First-principles data

When GaAs (F-43m) with a substitutional germanium concentration of 1.4×10²¹ cm⁻³ (6.25% of the gallium sublattice) (neutral dopants in a periodic supercell, undoped r2SCAN lattice parameters, without SOC) is calculated with HSE06 on r2SCAN geometries (remark: not checked against measurements), the ΔE of the lowest split CBM level (doped minus undoped) is -0.295 eV, the unfolding weight of the lowest-energy CBM sublevel is 85 %, the shift of the second-lowest split CBM level upon doping is 0.598 eV and the Bloch spectral weight of the next-to-lowest level of the split CB edge is 13 %. When the first transition state in the aqueous oxidation of the Si-Si bond of SiH(OH)-Si on an edge of a ten-atom cage cut from silicon and capped with H, as on a (100) face (a cluster model of silicon) by HO2⁻ (3 further explicit waters, etchant at 1 mol/L, multistep oxidation; at this point: Si-O forms) is calculated with ωB97M-V/SMD//B3LYP-D4, the Si-Si WBO (bond to leaving group) is 0.93, the IAO-derived charge of the silicon center is 0.80 e, the charge of the departing Si atom in the intrinsic atomic orbital basis is -0.01 e and the bond order (Wiberg) of the nascent Si–O bond is 0.16. When the H_i defect in Si (at the global minimum of its migration energy profile) is calculated with HSE (remark: the same calculation in r2SCAN missed its lab check), the relaxation volume at charge -1, Fermi level at the top of the valence band is 0.2 Å3 and the defect relaxation volume in charge state -1 at EF = E_CBM is 3.1 Å3. When bond breaking in a free ZnH molecule to give neutral Zn and H atoms is calculated with CCSD(T)//ωB97X-D3(BJ) (remark: not checked against measurements), the bond dissociation energy (BDE) at 0 K is 0.84 eV. We ran transition-state theory on rev-vdW-DF2//r2SCAN+rVV10 on the reaction [C6H6N]* + MoCl5 → Cl* + [C6H6N]MoCl4 at a full inhibitor layer of aniline (bound by aniline + OH* → C6H6N* + H2O; 2.7 per nm²) on amorphous TiO2 film surface with an areal OH density of 4.1/nm² (10 Pa gas pressure, 1.46 nm² cell) (remark: not checked against measurements; from a constrained structure, not a true saddle; in the adsorbed product the ligand only bridges to the surface; its electronic state is in doubt; one patch of a glass that a learned potential made; the products lie above the transition state; with estimated vibrations) and found that its log10 of the net rate per site in s⁻¹ at 250 °C, ignoring competing reactions is 4.1, its log10 of the net rate per site in s⁻¹ at 400 °C, ignoring competing reactions is 4.1 and its log10 of the net rate per site in s⁻¹ at 550 °C, ignoring competing reactions is 4.0. We ran optB88-vdW on rev-vdW-DF2 geometries on an ordered monolayer of the alkyne C8H6 (Ge-H* + R-C≡CH → Ge-CH=CHR*, R = phenyl) on Ge(100)-(2×1), with one H on each dimer atom (3.13 molecules per nm², 2 per cell) (remark: not checked against measurements) and found that its grafting energy per molecule from the vapour onto the ungrafted surface (favourable when negative) is -2.38 eV. When an isolated pair of neutral F and Al atoms (lowest electronic state found, relative to the separate atoms) is calculated with scalar-relativistic LDA (remark: not checked against measurements), the energy relative to the separated atoms at R = 0.8 Å is 73.75 eV, the energy relative to the separated atoms at R = 0.9 Å is 39.54 eV, the energy relative to the separated atoms at R = 1 Å is 18.68 eV, the energy relative to the separated atoms at R = 1.1 Å is 6.464 eV, the energy relative to the separated atoms at R = 1.2 Å is -0.540 eV and the energy relative to the separated atoms at R = 1.3 Å is -4.449 eV. We ran HSE on N-doped amorphous In-Ga-O (one N_O, In:Ga = 3:1) (O site, first coordination shell in the undefected structure: 3 In at 2.14, 2.19, 2.28 Å) (remark: a learned potential made the glass; not checked against measurements, and a related check on crystals missed; a single hole may be bound too weakly; one site in one model) and found that its effective U of the defect is -0.48 eV. We ran HSE06 at r2SCAN's lattice on the P_Ga defect in GaN (gallium nitride) (charge +2, C3v symmetry, local vibrational mode: the highest of 5, 2-fold degenerate) and found that its harmonic frequency is 817 cm^-1. We ran rev-vdW-DF2 on C15 ZrZn2 (Fd-3m) and found that its nearest-neighbour Zn-Zn distance is 2.601 Å, its minimum Zn-Zr distance is 3.050 Å and its nearest-neighbour Zr-Zr distance is 3.185 Å. We ran r2SCAN + Landauer transport on Sc at the Σ9 (221)[1-10] symmetric tilt grain boundary in fcc Cu (substituting for Cu, 2.61 solute atoms per nm²) (remark: this method missed its lab check on pure metals' clean boundaries; the solute changed the boundary's structure; may not be converged) and found that its impurity-induced excess boundary resistance (resistance × area) is 0.119 fΩ m², its area-normalized resistance is 0.369 fΩ m², its mean reflection coefficient for electrons is 29.6 % and its Landauer conductance per unit cross-sectional area is 0.8021 ×10¹⁵ S/m². When Hf0.25Zr0.75O2 with the monoclinic P21/c structure, Sr acceptors on 3.12% of the cation sublattice, O-site vacancies (1.56%) providing charge compensation (0 GPa, Zr24Hf7SrO63 quasirandom supercell, single configuration) is calculated with r2SCAN+rVV10, the monoclinic angle is 99.0 deg and the V per cation is 35.09 Å3. When the gas-phase dissociation Al(vinyl)Cl → AlCl + C2H3 is calculated with r2SCAN-D4//ωB97X-D3(BJ) (remark: not checked against measurements), the bond dissociation energy (BDE) at 0 K is 1.91 eV. When N occupying the oxygen site in amorphous 1:2:1 In-Ga-Zn oxide (O site with d(O–Ga) = 1.84 Å, d(O–Zn) = 1.92 Å, d(O–In) = 2.10 Å in the defect-free cell) is calculated with r²SCAN (remark: a learned potential made the glass; not checked against measurements, and a related check on crystals missed; a single hole may be bound too weakly; one site in one model), the (+/0) CTL below the CBM is 1.50 eV and the (+/0) CTL above the VBM is 0.18 eV. We ran RPBE//rev-vdW-DF2 on the reaction Ti(CH3)2Cp2* → Ti(CH3)2(Cp)* + (Cp)* on Si-terminated C54-TiSi2(111) (remark: a much lower path may exist; DFT didn't follow the whole path; the reactant is unbound in this method, so this means little) and found that its Ea from the adsorbed reactant is 1.54 eV. We ran GGA-PBEsol on monoclinic (P21/c) ZrO2 with Gd on 12.5% of the cation sites and Nb on 12.5% of the cation sites (stress-free, one quasi-random Zr24Gd4Nb4O64 cell) (remark: not checked against measurements) and found that its total energy difference with respect to the polar Pca2_1 polymorph is -29.5 meV per formula unit. We ran r2SCAN+SOC on the Hf-Ir compound HfIr3 (Pm-3m) (structure optimized with r2SCAN) and found that its vF (Fermi-surface average) is 5.38 ×10⁵ m/s. We ran PBE0-D3(BJ) on the gas-phase reaction MoI4 + H2 → MoHI3 + HI (remark: not checked against measurements) and found that its ΔH_298K for the reaction is 122.7 kJ mol⁻¹ and its ΔS of reaction at T = 298 K and p = 1 bar is 51 J/(mol K). When the surface reaction of acac ligands with adsorbed CH3OH to adsorbed Hacac and CH3O on Rh(211) (Hacac: acetylacetone (enol), acac: acetylacetonate) is calculated with r2SCAN+rVV10//rev-vdW-DF2 (remark: the same calculation in rev-vdW-DF2 missed its lab check; the slab's lower magnetic state isn't used), the reaction barrier referenced to the separately adsorbed reactants is 0.33 eV. We ran B3LYP-D4/C-PCM with no outer waters on the neutral complex [Ta(CH4N2O)(OH)5] in water (octahedral, singlet, ligand bound by 1 carbonyl O; ligand, in any protonation state: urea) and found that its r(O–H) for the most positive H is 0.969 Å, its E_ZPE is 335.7 kJ mol⁻¹ and its CN of Ta is 6. We ran transition-state theory on rev-vdW-DF2//r2SCAN+rVV10 on the reaction N-H* + Ru(EtCp)2 → N-Ru(EtCp)* + EtCpH (Ru(EtCp)2 = bis(ethylcyclopentadienyl)ruthenium) at a full inhibitor layer of acetylacetone (enol) (bound by Hacac + NH2* → C5H7O2* + NH3; 3.4 per nm²) on a-Si3N4 surface bearing 4.3 NH2 groups and 4.3 NH groups per nm² (10 Pa gas pressure, 1.16 nm² cell) (remark: not checked against measurements; from a constrained structure, not a true saddle; its edge-sharing tetrahedra may be unusually reactive; one patch of a glass that a learned potential made; the final products' energy is unknown; the slab has a lower form; with estimated vibrations) and found that its log10 of the net rate per site in s⁻¹ at 150 °C, ignoring competing reactions is -69.6, its log10 of the net rate per site in s⁻¹ at 250 °C, ignoring competing reactions is -56.6 and its log10 of the net rate per site in s⁻¹ at 350 °C, ignoring competing reactions is -47.7. When a Si atom (bonded to 4 C at 1.84 to 1.98 Å; 0.8 Å into the 4H-SiC from the interface at the Si face (0001) of 4H-SiC) in a stack of nitrided SiO2 layer on the basal faces of 4H-SiC is calculated with HSE (remark: one small model of the interface), the ground-state intrinsic atomic orbital charge q_IAO of Si is 1.00 e. When ZrO2, antipolar o-phase (Pbca), Si on 3.12% of cation sites, 1.56% of O sites vacant and uncompensated (0 GPa, Zr31SiO63 quasirandom supercell, single configuration) is calculated with HSE06 on r2SCAN+rVV10 geometries (remark: not checked against measurements), the total energy difference with respect to the polar Pca2_1 polymorph is 0.5 meV per formula unit. When the gas-phase reaction SeH(OMe) → SeH2 + HCHO is calculated with ωB97M(2)//ωB97M-V (remark: not checked against measurements), the one-step enthalpy of the transition state relative to the reactants at 298 K is 266.5 kJ mol⁻¹. We ran HSE06 on r2SCAN geometries on an O atom (bonded to 4 In; 3.80 Å from the defect) at interstitial H (charge -1; as a hydroxyl; nearest metals In at 2.5 Å, In at 2.8 Å, In at 2.8 Å, In at 3.1 Å and In at 3.4 Å) in amorphous In-Zn oxide (In:Zn = 2:1) (remark: such values missed their lab check; a learned potential made the glass; metals trap two of the electrons, and in HSE06 such forms are almost never as stable as charge +1; includes a lasting rearrangement of the glass) and found that its ¹⁷O quadrupole coupling C_Q (eQV_zz/h) is 2.05 MHz. We ran ωB97M-V//ωB97X-D3(BJ) on the ionizing electron–Rh(SiH3)(CO)4 collision in the gas phase that yields the Rh(CO)4 cation, a neutral SiH3 fragment and 2 free electrons (remark: not checked against measurements) and found that its thermochemical onset at 0 K is 9.16 eV. When SiF3CH3(ads) → SiF2CH3(ads) + F(ads) on hexagonal MoSi2(10-11) (Si termination) is calculated with optB88-vdW//rev-vdW-DF2 (remark: not checked against measurements), the ΔE of reaction with adsorbates at infinite separation is 0.10 eV. We ran HSE06 on r2SCAN geometries on an O atom (of a hydroxyl; neighbours Zn at 1.99 Å (which has 4 O), In at 2.28 Å (6 O), In at 2.38 Å (4 O); H at 0.975 Å; 0.97 Å from the defect) at interstitial H (charge -1; as a hydroxyl; nearest metals Zn at 2.4 Å, In at 2.6 Å, In at 2.8 Å, In at 2.9 Å and In at 3.1 Å) in a-InGaZnO (In:Ga:Zn = 5:1:6) (remark: such values missed their lab check; a learned potential made the glass; metals trap two of the electrons, and in HSE06 such forms are almost never as stable as charge +1; includes a lasting rearrangement of the glass) and found that its ¹⁷O quadrupole coupling C_Q (eQV_zz/h) is -5.44 MHz and its quadrupole asymmetry parameter η is 0.60. We ran r2SCAN+rVV10 on Hf0.5Zr0.5O2:Y (Pca2₁, 12.5% cation-site substitution, 3.12% of O sites vacant for charge balance) ((111) film with εxx = εyy = -2% in the film plane, one quasirandom Hf14Zr14Y4O62 supercell, monodomain, index 1 for the long axis, index 3 for the polarization direction relative to fluorite) and found that its clamped-ion contribution to the piezoelectric constant e33 is 0.50 C m⁻², its ion-relaxation contribution to e33 is -1.58 C m⁻² and its clamped-ion C33 is 445 GPa. We ran B3LYP-D4/C-PCM on the first intermediate in the aqueous cleavage of the B-O bond of B(OH)F-OSi(OH)3 (a cluster model of borosilicate glass) by HF with H3O⁺ (3 further explicit waters, etchant at 1 mol/L, its parts already together, associative path; at this point: adduct) and found that its length of the B–O bond to the leaving group is 1.435 Å. We ran r2SCAN+rVV10 on the reaction Si-O + HF → Si-F + H-O of one molecule with one Si-O bond in amorphous phase of Si2N2O (attack at the Si of one SiO3N1 unit, 1.63 Å bond picked for low saddle-point energy, leaving O shared by 2 Si with a bridging angle of 120°) (remark: a learned potential made the glass; the attacked bond doesn't fully break) and found that its ZPE of the transition state minus that of the free gas and the empty glass is -0.01 eV and its zero-point contribution to the energy of reaction (referenced to the isolated molecule and pristine glass) is 0.12 eV. When SiCl2I2(ads) on PtSi(011) (b < a < c setting) with outermost Si layer is calculated with optB88-vdW//rev-vdW-DF2 (remark: the same calculation in rev-vdW-DF2 missed its lab check on binding energies; a pose with a barely broken bond is lower; some starts fell apart, so it may be short-lived), the adsorption free energy in the harmonic approximation at 200 °C and 10 Pa is 0.62 eV, the adsorption free energy in the harmonic approximation at 300 °C and 10 Pa is 0.89 eV and the adsorption free energy in the harmonic approximation at 400 °C and 10 Pa is 1.15 eV.